Task: estimate the r2SCAN+rVV10 result for the band of the antisymmetric deformation of CH3 bonded to N (the lower in wavenumber of 2 such; one mode per cell) at the reacting site after the step Ti(NMe2)4 → Ti(NMe2)3* + NMe2* on p(2×2)-O on Ru(0001) at a quarter monolayer in hcp hollows (1.0 nm² cell) (remark: not checked against measurements; the product may have lower forms).
Answer: IR intensity per cell with the field normal to the surface 0.0 km/mol

Task: estimate the rev-vdW-DF2 result for the band of the bend of CH bonded to two C and Ru (mixed with the skeletal bend at CH bonded to two C and Ru; the 5th highest in wavenumber of 8 such; one mode per cell) at the reacting site after the step Ru(chd)(CO)3 → Ru(chd)(CO)2* + CO (chd = 1,3-cyclohexadiene) on (101)-oriented alpha-cristobalite SiO2 with 4.9 Q3 Si-OH surface sites per nm² (1.6 nm² cell) (remark: not checked against measurements; the product may have lower forms).
Answer: IR intensity per cell with the field normal to the surface 0.0 km/mol

Task: estimate the r2SCAN+rVV10 result for the band of the bend of OH bonded to Al and Hf (mixed with the Al-C stretch of CH2 bonded to Al and C; the lower in wavenumber of 2 such; one mode per cell) at the reacting site after the step O-H* + AlEt3 → O-AlEt2* + C2H6 on hydroxylated (-111) face of monoclinic-phase HfO2 with singly coordinated OH at 2.3 nm⁻² and bridging OH at 2.3 nm⁻² (1.3 nm² cell) (remark: not checked against measurements; the product may have lower forms).
Answer: IR intensity per cell with the field normal to the surface 0.2 km/mol

Q: What does r2SCAN+rVV10 give for the band of the symmetric N-C stretch of CH3 bonded to N (one mode per cell) at the reacting site after the step SiMe3(NMe2) → SiMe3* + NMe2* on clean Cu(100) (1.0 nm² cell) (remark: not checked against measurements; the product may have lower forms)?
A: The IR intensity per cell with the field normal to the surface is 12 km/mol.